DFT results

According to r²SCAN, Mn8Ni9Al18Sb (C2/m) has a modulus of rigidity of 67 GPa and an elastic modulus of 169 GPa. According to r²SCAN, YGeSi (Cmcm, #63) has a modulus of rigidity of 53 GPa and an elastic modulus of 131 GPa. According to r²SCAN, ZrW2O8 (C2/c) has a modulus of rigidity of 44 GPa and an elastic modulus of 115 GPa. At the r²SCAN level, magnesium hafnium palladium antimonide (Mg<sub>8</sub>HfPd<sub>40</sub>Sb<sub>7</sub>) (I4/mmm, #139) shows a modulus of rigidity of 49 GPa and an elastic modulus of 131 GPa. According to r2SCAN+rVV10, In<sub>36</sub>RuTe<sub>17</sub>Se<sub>18</sub> (Cm, #8) has a modulus of rigidity of 15 GPa and an elastic modulus of 38 GPa. According to r²SCAN, KBaPO4 (Pnma) has a modulus of rigidity of 31 GPa and an elastic modulus of 80 GPa. At the r2SCAN+D4 level, TiSeS (P2<sub>1</sub>/m, #11) shows a modulus of rigidity of 23 GPa and an elastic modulus of 57 GPa. According to r²SCAN, PrHfSbO<sub>6</sub> (P312, #149) has a modulus of rigidity of 64 GPa and an elastic modulus of 168 GPa. According to r²SCAN, intermetallic Ti<sub>4</sub>CuGa<sub>5</sub> (P4/mmm, #123) has a modulus of rigidity of 71 GPa and an elastic modulus of 180 GPa. At the r²SCAN level, lanthanum palladium arsenide (LaPd<sub>2</sub>As<sub>2</sub>) (I4/mmm, #139) shows a modulus of rigidity of 41 GPa and an elastic modulus of 109 GPa. According to r2SCAN+D4, lithium bismuth bromide (LiBiBr<sub>4</sub>) (C2/m, #12) has a modulus of rigidity of 8 GPa and an elastic modulus of 19 GPa. At the r2SCAN+rVV10 level, titanium tin carbide (Ti<sub>5</sub>Sn<sub>2</sub>C<sub>3</sub>) (R-3m, #166) shows a modulus of rigidity of 118 GPa and an elastic modulus of 285 GPa. According to r2SCAN+U, Rb6Co2O7 (P21/c) has a modulus of rigidity of 17 GPa and an elastic modulus of 44 GPa. According to r2SCAN+U, zirconium tin molybdenum oxide (Zr<sub>7</sub>SnMo<sub>8</sub>O<sub>32</sub>) (I-4, #82) has a modulus of rigidity of 119 GPa and an elastic modulus of 302 GPa. At the r2SCAN+rVV10 level, Hf2Al3 (Fdd2) shows a modulus of rigidity of 77 GPa and an elastic modulus of 192 GPa. According to r2SCAN+U+rVV10, Fe10OF19 (Amm2) has a modulus of rigidity of 33 GPa and an elastic modulus of 91 GPa.